Task: estimate the PBEsol on HSE06 geometries result for a pair made of substitutional hafnium on the aluminum site and an aluminum vacancy defect in alpha-alumina in R-3c (charge +1, spin 3/2, about C1 symmetry, nucleus: O with 3 Al at 1.89 to 1.95 Å, 3.23 Å from the atom with the most spin) (remark: the ground state is unsure).
Answer: isotropic hyperfine parameter a for ¹⁷O -9.20 MHz, axial component of the ¹⁷O hyperfine tensor, (A∥ − A_iso)/2 -31.5 MHz, eQV_zz/h at the ¹⁷O nucleus -9.29 MHz and Voronoi atomic spin population ρ 0.627 electrons

Task: estimate the HSE06 hybrid DFT result for a pair made of substitutional tantalum on the hafnium site and substitutional yttrium on the hafnium site in monoclinic hafnium oxide (charge +1, spin 1/2, about C1 symmetry, nucleus: O with 1 Ta at 1.90 Å, 1 Hf at 2.18 Å and 1 Y at 2.21 Å, 2.88 Å from the atom with the most spin).
Answer: isotropic hyperfine parameter a for ¹⁷O -3.52 MHz, axial component of the ¹⁷O hyperfine tensor, (A∥ − A_iso)/2 -3.22 MHz, eQV_zz/h at the ¹⁷O nucleus -0.90 MHz, η 0.89, Voronoi atomic spin population ρ 0.017 electrons and integrated s spin density inside the atomic PAW sphere 0.001 electrons

Task: estimate the DD-PBE0 on HSE06 geometries result for substitutional bismuth on the zirconium site in baddeleyite (zirconia) (charge 0, spin 1/2, about C1 symmetry, nucleus: O with 2 Zr at 2.07 to 2.09 Å and 1 Bi at 2.20 Å, 2.2 Å from the atom with the most spin) (remark: this charge is never the stable one).
Answer: isotropic hyperfine parameter a for ¹⁷O -13.6 MHz, axial component of the ¹⁷O hyperfine tensor, (A∥ − A_iso)/2 -13.1 MHz, eQV_zz/h at the ¹⁷O nucleus -2.34 MHz and Voronoi atomic spin population ρ 0.077 electrons

Q: What does DD-PBE0 on HSE06 geometries give for a pair made of substitutional titanium on the hafnium site and the hydrogen interstitial in HZO in Pc (polar orthorhombic phase, Hf and Zr in alternate (001) planes, charge 0, spin 1/2, about C1 symmetry, nucleus: O with 1 Ti at 2.08 Å, 2 Zr at 2.13 to 2.24 Å and 1 Hf at 2.21 Å, 2.08 Å from the atom with the most spin)?
A: The isotropic hyperfine parameter a for ¹⁷O is 2.66 MHz, the axial component of the ¹⁷O hyperfine tensor, (A∥ − A_iso)/2 is -2.34 MHz, the eQV_zz/h at the ¹⁷O nucleus is -0.88 MHz and the Voronoi atomic spin population ρ is 0.017 electrons.

Task: estimate the r2SCAN on HSE06 geometries result for a pair made of substitutional lanthanum on the hafnium site and substitutional phosphorus on the silicon site in hafnon (hafnium silicate) (charge +1, spin 1/2, about C2v symmetry, nucleus: O with 1 Si at 1.62 Å, 1 Hf at 2.20 Å and 1 La at 2.29 Å, 2.64 Å from the atom with the most spin, mean of 2 alike) (remark: not a gapped ground state in this method; in a test radical the isotropic part was over 25% off the all-electron value).
Answer: isotropic hyperfine parameter a for ¹⁷O -17.3 MHz and axial component of the ¹⁷O hyperfine tensor, (A∥ − A_iso)/2 -18.5 MHz

Q: What does HSE06 hybrid DFT give for substitutional manganese on the germanium site in tetragonal germanium dioxide (charge -1, spin 2, about D2h symmetry, nucleus: O with 2 Ge at 1.85 to 1.87 Å and 1 Mn at 1.92 Å, 1.92 Å from the atom with the most spin, mean of 4 alike)?
A: The isotropic hyperfine parameter a for ¹⁷O is -1.13 MHz, the axial component of the ¹⁷O hyperfine tensor, (A∥ − A_iso)/2 is -1.17 MHz, the eQV_zz/h at the ¹⁷O nucleus is 7.21 MHz, the η is 0.52, the Voronoi atomic spin population ρ is 0.017 electrons and the p-projected spin magnetization within the atom's PAW sphere is -0.004 electrons.

Q: What does PBEsol on HSE06 geometries give for substitutional cobalt on the yttrium site in cubic yttrium oxide in Ia-3 (charge +2, spin 3, on the Y site with 6 O at a mean 2.28 Å, about C1 symmetry, nucleus: O with 1 Co at 1.84 Å and 3 Y at 2.45 to 2.64 Å, 1.84 Å from the atom with the most spin) (remark: a lower, rearranged state exists)?
A: The isotropic hyperfine parameter a for ¹⁷O is -10.7 MHz, the axial component of the ¹⁷O hyperfine tensor, (A∥ − A_iso)/2 is 2.12 MHz, the eQV_zz/h at the ¹⁷O nucleus is -2.04 MHz and the Voronoi atomic spin population ρ is 0.546 electrons.

Q: What does r2SCAN on HSE06 geometries give for a pair made of substitutional carbon on the oxygen site and the copper interstitial in alpha-quartz silica (charge +2, spin 1/2, about C1 symmetry, nucleus: O with 2 Si at 1.69 to 1.70 Å and 1 Cu at 1.89 Å, 3.24 Å from the atom with the most spin) (remark: may be spin-contaminated; in a test radical the isotropic part was over 25% off the all-electron value)?
A: The isotropic hyperfine parameter a for ¹⁷O is 7.10 MHz and the axial component of the ¹⁷O hyperfine tensor, (A∥ − A_iso)/2 is 2.44 MHz.